Simulation summary

Compound, Space group, System, Theory, Remark, Result, lab value
ThAl₂C, #166, -, r2SCAN meta-GGA, -, mass density 6.317 g/cm³; mean nearest-neighbour distance 2.117 Å; length of lattice vector a 8.596 Å; unit cell dimension c 11.02 Å; first-shell ⟨d⟩ at the Al site 1.845 Å, -
TiCl₄, #13, under biaxial strain of -2.4% in the (001) plane, HSE06 hybrid DFT, -, calculated minimum vertical band gap 3.771 eV, -
HgTe, #194, -, PET-OMat-S (machine-learned potential), -, ΔH_f -0.02 eV atom⁻¹, HgTe (F-43m): formation enthalpy -33.9 kJ/mol (298 K)
Mn₂PBiS₆, -, two-dimensional structure, DFT-LDA, doubtful: it includes the strain energy of another functional's geometry, ΔH_f -0.28 eV atom⁻¹, -
InGa₃PAs₃, #25, -, GGA-PBE, -, mean atomic volume 24.4 Å3/atom, -
VTiCN, P4/mmm, "+2% uniaxial strain along [001], other dimensions held", GFN1-xTB (tight binding), -, strain energy per atom 4.735 meV per atom; uniaxial stress (tension positive) 7.562 GPa, -
Cs₂Cu₂Cl₃Br₃, #8, -, GGA-PBE, doubtful: it includes the strain energy of another functional's geometry, ΔH_f -1.05 eV atom⁻¹, -
HfZr₂TiO₈, #8, "under uniaxial strain of +2.25% in the [100] direction, other dimensions fixed", GGA-PBE, -, mean nearest-neighbour distance 2.029 Å; minimum first-shell coordination distance d_min of O 1.928 Å; longest O–neighbour distance in the first coordination sphere 2.281 Å, -
BiFe₂AlO₆, #146, under biaxial strain of -4.5% in the (0001) plane, GGA-PBE, -, perpendicular strain ε_⊥ along the (0001) normal 6.017 %, -
Ti, #225, -, RPBE, -, DOS within ~0.2 eV of E_F 1.763 states/eV per atom; average Fermi velocity 3.250 10⁵ m/s; Hill shear modulus 37.33 GPa; aggregate Young's modulus Y (VRH) 99.99 GPa; single-crystal elastic constant C11 128.2 GPa; single-crystal elastic constant C12 91.47 GPa, "Ti (P63/mmc): Young's modulus 105 GPa (293 K); Ti (α (hcp), P63/mmc): shear modulus 45.6 GPa (293 K)"
Y2AlN3, C2/m, -, mBJ, -, calculated E_gap 1.56 eV, -
Ga₃Sb₂N, #9, -, GGA-PBE, -, calculated E_gap 0.00 eV, -
HfSe₃, -, two-dimensional structure, r2SCAN meta-GGA, -, ionization potential 5.57 eV, -
rutile SnO2, P42/mnm, -, GGA-PBEsol, -, length of lattice vector a 4.762 Å; unit cell dimension c 3.206 Å; mass density 6.886 g/cm³; mean nearest-neighbour distance 2.062 Å; minimum first-shell coordination distance d_min of O 2.062 Å; longest O–neighbour distance in the first coordination sphere 2.067 Å, "a = 4.738, c = 3.187 Å (cassiterite), density 7 g/cm³ (cassiterite, synthetic)"
fluorite CdF₂, -, fixed CaF₂ cell, GGA-PBEsol, -, calculated E_gap 2.83 eV, unstrained CdF2 (Fm-3m): band gap 8.0 eV (approximate value)
SnGeSiN4, Pm, -1.5% biaxial strain in the (100) plane, GGA-PBE, -, calculated E_gap 1.44 eV, -